Simulation summary

Q: What does DFT (LDA) give for an AbbA BcA PtSSe/GaS bilayer, PtSSe on top with its S plane facing GaS, then Pt, then Se (sites lettered from the bottom, anions in capitals, strained to a common lattice) (remark: not checked against measurements)?
A: The interlayer gap Δz between the interfacial atomic planes is 2.763 angstrom, the change in electrostatic potential from the bottom vacuum to the top vacuum is 369.6 mV, the in-plane rigid-layer mode frequency is 21.4 cm⁻¹ and the rigid-layer compressional mode frequency is 30.3 cm⁻¹.

Task: estimate the r2SCAN+rVV10 result for a van der Waals heterobilayer of ZnCl2 (CdI2 structure) on HfS2, antiparallel, in AbC AcB stacking (sites lettered from the bottom, anions in capitals, strained to a common lattice) (remark: not checked against measurements).
Answer: interlayer gap Δz between the interfacial atomic planes 3.070 angstrom, change in electrostatic potential from the bottom vacuum to the top vacuum 76.2 mV, in-plane rigid-layer mode frequency 17.2 cm⁻¹, rigid-layer compressional mode frequency 34.8 cm⁻¹ and electron transfer from the bottom layer to the top layer -2.04 ×10¹² cm⁻²

Q: What does rev-vdW-DF2 give for a bilayer of WSiGeN4 (N-Ge-N-W-N-Si-N from the bottom) on WSiGeN4 (N-Si-N-W-N-Ge-N from the bottom) in AbBcBbA BaAcAaB stacking (sites lettered from the bottom, anions in capitals) (remark: not checked against measurements)?
A: The interlayer gap Δz between the interfacial atomic planes is 2.829 angstrom, the in-plane rigid-layer mode frequency is 17.7 cm⁻¹ and the rigid-layer compressional mode frequency is 26.5 cm⁻¹.

Task: estimate the optB86b-vdW result for 2L GaS in the parallel AbbA BccB structure (under a vertical pressure of 8 GPa, sites lettered from the bottom, anions in capitals) (remark: not checked against measurements).
Answer: interlayer gap Δz between the interfacial atomic planes 2.501 angstrom, change in electrostatic potential from the bottom vacuum to the top vacuum -44.8 mV, in-plane rigid-layer mode frequency 37.4 cm⁻¹, rigid-layer compressional mode frequency 66.9 cm⁻¹ and change in average atomic-site electrostatic potential from the bottom layer to the top layer -43.4 mV

Task: estimate the rev-vdW-DF2 result for AbBcBbA BcCaCcB-stacked bilayer WSi2N4 with parallel layer orientation (under a vertical pressure of 4 GPa, sites lettered from the bottom, anions in capitals) (remark: not checked against measurements).
Answer: interlayer gap Δz between the interfacial atomic planes 2.724 angstrom, change in electrostatic potential from the bottom vacuum to the top vacuum 263.0 mV, in-plane rigid-layer mode frequency 21.9 cm⁻¹, rigid-layer compressional mode frequency 42.4 cm⁻¹ and change in average atomic-site electrostatic potential from the bottom layer to the top layer 256.3 mV